Simulation summary

According to r²SCAN, a Zn atom (bonded to 5 O; 3.77 Å from the defect) at interstitial H (charge +1; as a hydroxyl; nearest metals In at 2.6 Å, In at 2.7 Å, Ga at 3.0 Å, Ga at 3.0 Å and Zn at 3.4 Å) in a-InGaZnO4 (remark: not checked against measurements; a learned potential made the glass; without the cell's charged background, about 0.2 eV higher per unit of positive charge; with the core hole its sign may differ) has an initial-state Zn 1s binding-energy shift (relative to its element's mean in the defect-free film) of 0.15 eV and an initial-state Zn 1s binding-energy shift (relative to the same atom without the defect) of -0.01 eV.

According to r²SCAN, a Zn atom (bonded to 5 O; 2.82 Å from the defect) at an O vacancy (charge 0; the missing O was bonded to 3 In and 1 Zn; nearest metals Zn at 1.8 Å, In at 2.0 Å, In at 2.5 Å, In at 2.7 Å and Zn at 2.8 Å) in a-InZnO (In:Zn = 1:1) (remark: not checked against measurements; a learned potential made the glass; with the core hole its sign may differ) has an initial-state Zn 1s binding-energy shift (relative to its element's mean in the defect-free film) of -0.36 eV and an initial-state Zn 1s binding-energy shift (relative to the same atom without the defect) of 0.02 eV.

According to r²SCAN, a Zn atom (bonded to 4 O; to 3 O without the defect; 2.67 Å from the defect) at an O vacancy (charge +2; the missing O was bonded to 1 Ga and 2 Zn; nearest metals Zn at 2.3 Å, Zn at 2.6 Å, Zn at 2.7 Å, Zn at 2.7 Å and Ga at 3.1 Å) in a-GaZnO (Ga:Zn = 1:5) (remark: not checked against measurements; a learned potential made the glass; includes a lasting rearrangement of the glass; without the cell's charged background, about 0.2 eV higher per unit of positive charge; with the core hole its sign may differ) has an initial-state Zn 1s binding-energy shift (relative to its element's mean in the defect-free film) of 0.95 eV and an initial-state Zn 1s binding-energy shift (relative to the same atom without the defect) of -0.29 eV.

At the r²SCAN level, a Zn atom (bonded to 5 O; to 4 O without the defect; 3.77 Å from the defect) at interstitial H (charge -1; as H on metal; nearest metals Ga at 1.5 Å, Ga at 2.3 Å, Zn at 2.5 Å, Zn at 3.0 Å and Ga at 3.1 Å) in amorphous indium gallium zinc oxide with an atomic ratio of In:Ga:Zn = 1:1:4 (remark: not checked against measurements; a learned potential made the glass; usually not the lowest form at this charge; without the cell's charged background, about 0.2 eV higher per unit of positive charge; with the core hole its sign may differ) shows an initial-state Zn 1s binding-energy shift (relative to its element's mean in the defect-free film) of -0.50 eV and an initial-state Zn 1s binding-energy shift (relative to the same atom without the defect) of -0.43 eV.

According to r²SCAN, a Zn atom (bonded to 4 O; 3.97 Å from the defect) at interstitial H (charge -1; as H on metal; nearest metals Zn at 1.6 Å, Zn at 1.8 Å, Zn at 1.8 Å, Zn at 2.5 Å and Zn at 3.3 Å) in amorphous In-Zn oxide (In:Zn = 1:3) (remark: not checked against measurements; a learned potential made the glass; usually not the lowest form at this charge; without the cell's charged background, about 0.2 eV higher per unit of positive charge; with the core hole its sign may differ) has an initial-state Zn 1s binding-energy shift (relative to its element's mean in the defect-free film) of 0.19 eV and an initial-state Zn 1s binding-energy shift (relative to the same atom without the defect) of 0.03 eV.

At the r²SCAN level, a Zn atom (bonded to 4 O; to 5 O without the defect; 2.65 Å from the defect) at an O vacancy holding two H (charge +2; as one H on metal and a hydroxyl; the missing O was bonded to 2 In, 1 Ga and 1 Zn; nearest metals In at 1.6 Å, Ga at 2.4 Å, In at 2.5 Å, Zn at 2.8 Å and In at 3.7 Å) in amorphous indium gallium zinc oxide with an atomic ratio of In:Ga:Zn = 4:1:1 (remark: not checked against measurements; a learned potential made the glass; without the cell's charged background, about 0.2 eV higher per unit of positive charge; with the core hole its sign may differ) shows an initial-state Zn 1s binding-energy shift (relative to its element's mean in the defect-free film) of 0.59 eV and an initial-state Zn 1s binding-energy shift (relative to the same atom without the defect) of 0.52 eV.

At the r²SCAN level, a Zn atom (bonded to 4 O; to 5 O without the defect; 3.03 Å from the defect) at an O vacancy (charge +2; the missing O was bonded to 1 In and 3 Zn; nearest metals Zn at 2.2 Å, In at 2.4 Å, Zn at 2.8 Å, Ga at 3.0 Å and Zn at 3.0 Å) in amorphous indium gallium zinc oxide with an atomic ratio of In:Ga:Zn = 1:3:6 (remark: not checked against measurements; a learned potential made the glass; without the cell's charged background, about 0.2 eV higher per unit of positive charge; with the core hole its sign may differ) shows an initial-state Zn 1s binding-energy shift (relative to its element's mean in the defect-free film) of 0.20 eV and an initial-state Zn 1s binding-energy shift (relative to the same atom without the defect) of 0.28 eV.

At the r²SCAN level, a Zn atom (bonded to 4 O; to 5 O without the defect; 2.33 Å from the defect) at an O vacancy holding one H (charge -1; as H on metal; the missing O was bonded to 1 In, 1 Ga and 2 Zn; nearest metals Zn at 2.0 Å, Ga at 2.0 Å, In at 2.1 Å, Zn at 2.3 Å and Zn at 3.4 Å) in amorphous indium gallium zinc oxide with an atomic ratio of In:Ga:Zn = 1:1:2 (remark: not checked against measurements; a learned potential made the glass; it may ionize in a larger cell; metals trap two of the electrons, and in HSE06 such forms are almost never as stable as charge +1; without the cell's charged background, about 0.2 eV higher per unit of positive charge; with the core hole its sign may differ) shows an initial-state Zn 1s binding-energy shift (relative to its element's mean in the defect-free film) of -0.02 eV and an initial-state Zn 1s binding-energy shift (relative to the same atom without the defect) of 0.15 eV.

At the r²SCAN level, a Zn atom (bonded to 4 O; 3.80 Å from the defect) at interstitial H (charge -1; as H on metal; nearest metals Zn at 1.6 Å, In at 2.0 Å, Zn at 3.0 Å, Ga at 3.1 Å and Zn at 3.2 Å) in amorphous In-Ga-Zn oxide (In:Ga:Zn = 5:1:6) (remark: not checked against measurements; a learned potential made the glass; usually not the lowest form at this charge; without the cell's charged background, about 0.2 eV higher per unit of positive charge; with the core hole its sign may differ) shows an initial-state Zn 1s binding-energy shift (relative to its element's mean in the defect-free film) of -0.15 eV and an initial-state Zn 1s binding-energy shift (relative to the same atom without the defect) of -0.34 eV.

According to r²SCAN, a Zn atom (bonded to 4 O; 3.50 Å from the defect) at an O vacancy holding one H (charge +1; as H on metal; the missing O was bonded to 2 Ga and 1 Zn; nearest metals Zn at 1.9 Å, Ga at 2.1 Å, Ga at 2.2 Å, Ga at 3.2 Å and Zn at 3.2 Å) in a-GaZnO (Ga:Zn = 1:1) (remark: not checked against measurements; a learned potential made the glass; without the cell's charged background, about 0.2 eV higher per unit of positive charge; with the core hole its sign may differ) has an initial-state Zn 1s binding-energy shift (relative to its element's mean in the defect-free film) of -0.04 eV and an initial-state Zn 1s binding-energy shift (relative to the same atom without the defect) of 0.14 eV.

According to r²SCAN, a Zn atom (bonded to 5 O; 2.71 Å from the defect) at interstitial H (charge -1; as a hydroxyl; nearest metals Zn at 2.4 Å, Ga at 2.4 Å, Zn at 2.4 Å, Zn at 2.7 Å and Zn at 2.7 Å) in a-GaZnO (Ga:Zn = 1:2) (remark: not checked against measurements; a learned potential made the glass; metals trap two of the electrons, and in HSE06 such forms are almost never as stable as charge +1; without the cell's charged background, about 0.2 eV higher per unit of positive charge; with the core hole its sign may differ) has an initial-state Zn 1s binding-energy shift (relative to its element's mean in the defect-free film) of -0.10 eV and an initial-state Zn 1s binding-energy shift (relative to the same atom without the defect) of -0.10 eV.

According to r²SCAN, a Zn atom (neighbours O at 1.86, 1.96, 2.05, 2.21 and 2.31 Å; nearest metal Ga at 2.84 Å) in amorphous indium gallium zinc oxide with an atomic ratio of In:Ga:Zn = 1:2:1 (defect-free, melt-quenched sample 1) (remark: not checked against measurements; a learned potential made the glass) has an initial-state Zn 1s binding-energy shift (relative to its element's mean in the defect-free film) of -0.13 eV.

According to r²SCAN, a Zn atom (bonded to 4 O; 2.95 Å from the defect) at an O vacancy holding two H (charge 0; as two H on metals; the missing O was bonded to 2 In and 1 Ga; nearest metals In at 1.8 Å, Ga at 2.1 Å, In at 2.4 Å, Ga at 3.1 Å and Zn at 3.4 Å) in amorphous indium gallium zinc oxide with an atomic ratio of In:Ga:Zn = 3:1:2 (remark: not checked against measurements; a learned potential made the glass; includes a lasting rearrangement of the glass; with the core hole its sign may differ) has an initial-state Zn 1s binding-energy shift (relative to its element's mean in the defect-free film) of 0.44 eV and an initial-state Zn 1s binding-energy shift (relative to the same atom without the defect) of 0.34 eV.

At the r²SCAN level, a Zn atom (bonded to 5 O; 2.48 Å from the defect) at interstitial H (charge -1; as a hydroxyl; nearest metals Zn at 2.5 Å, Zn at 2.6 Å, Ga at 2.7 Å, In at 2.8 Å and Ga at 3.0 Å) in amorphous indium gallium zinc oxide with an atomic ratio of In:Ga:Zn = 2:1:1 (remark: not checked against measurements; a learned potential made the glass; the structure isn't a minimum in HSE06; metals trap two of the electrons, and in HSE06 such forms are almost never as stable as charge +1; includes a lasting rearrangement of the glass; without the cell's charged background, about 0.2 eV higher per unit of positive charge; with the core hole its sign may differ) shows an initial-state Zn 1s binding-energy shift (relative to its element's mean in the defect-free film) of -0.27 eV and an initial-state Zn 1s binding-energy shift (relative to the same atom without the defect) of 0.03 eV.

According to r²SCAN, a Zn atom (with a share of the trapped electrons; neighbours O at 1.97, 1.99 and 2.00 Å; nearest metal Zn at 2.61 Å; 2.11 Å from the defect) at an O vacancy (charge 0; the missing O was bonded to 4 Zn; nearest metals Zn at 1.4 Å, Zn at 1.7 Å, Zn at 2.1 Å, Zn at 2.5 Å and Zn at 3.6 Å) in a-InZnO (In:Zn = 1:5) (remark: not checked against measurements; a learned potential made the glass; with the core hole its sign may differ) has an initial-state Zn 1s binding-energy shift (relative to its element's mean in the defect-free film) of 0.81 eV and an initial-state Zn 1s binding-energy shift (relative to the same atom without the defect) of 0.73 eV.

At the r²SCAN level, a Zn atom (bonded to 4 O; 3.95 Å from the defect) at interstitial H (charge -1; as H on metal; nearest metals In at 1.9 Å, In at 1.9 Å, Zn at 3.5 Å, Zn at 3.5 Å and In at 3.6 Å) in amorphous indium gallium zinc oxide with an atomic ratio of In:Ga:Zn = 4:2:3 (remark: not checked against measurements; a learned potential made the glass; usually not the lowest form at this charge; includes a lasting rearrangement of the glass; without the cell's charged background, about 0.2 eV higher per unit of positive charge; with the core hole its sign may differ) shows an initial-state Zn 1s binding-energy shift (relative to its element's mean in the defect-free film) of -0.06 eV and an initial-state Zn 1s binding-energy shift (relative to the same atom without the defect) of -0.01 eV.